Computed values

* interstitial H in amorphous In-Zn oxide (In:Zn = 1:3), mean over sites: HISS (remark: a learned potential made the glass; not checked against measurements; some of its traps are shallow in r2SCAN, and may ionise in a larger cell) energy as a hydroxyl beside two trapped electrons less that as a hydride (charge -1) 0.06 eV
* a-In2O3 with interstitial H, mean over sites: DD-PBE0 (remark: a learned potential made the glass; not checked against measurements; some of its traps are shallow in r2SCAN, and may ionise in a larger cell) energy as a hydroxyl beside two trapped electrons less that as a hydride (charge -1) -0.67 eV
* H at an interstitial site in amorphous In-Ga-Zn oxide (In:Ga:Zn = 3:2:1 at. ratio), mean over sites: DFT-r2SCAN (remark: a learned potential made the glass; not checked against measurements; some of its traps are shallow in r2SCAN, and may ionise in a larger cell) energy as a hydroxyl beside two trapped electrons less that as a hydride (charge -1) -0.41 eV
* H at an interstitial site in amorphous In-Ga-Zn oxide (In:Ga:Zn = 1:1:2 at. ratio), mean over sites: DFT-HSE06 (remark: a learned potential made the glass; not checked against measurements; some of its traps are shallow in r2SCAN, and may ionise in a larger cell) energy as a hydroxyl beside two trapped electrons less that as a hydride (charge -1) -0.42 eV